amorphous Al2O3 with 7.2 OH per 100 Å² of surface, reaction O-H* + MoO2Br2 → O-MoO2Br* + HBr at a full inhibitor layer of acetylacetone (enol) (bound by Hacac + OH* → C5H7O2* + H2O; 3.6 per nm²), less one molecule per cell,, 1.11 nm² cell, gas at 10 Pa by transition-state theory on r²SCAN+rVV10 (remark: not checked against measurements; an unconfirmed saddle; one patch of a glass that a learned potential made; the slab has a lower form; with estimated vibrations) => log10 of the site-normalized net reaction rate in s⁻¹ at 250 °C, with competing channels neglected 4.1, log10 of the site-normalized net reaction rate in s⁻¹ at 400 °C, with competing channels neglected 3.7, log10 of the site-normalized net reaction rate in s⁻¹ at 550 °C, with competing channels neglected 3.1